{"compound": "amorphous Fe67P19B14", "method": "r2SCAN meta-GGA", "remark": "a learned potential made the glass", "mass density [g/cm³]": 6.871, "average atomic coordination": 11.64, "mean bond length [Å]": 2.472, "formation energy per atom (E_form) [eV/atom]": -0.105}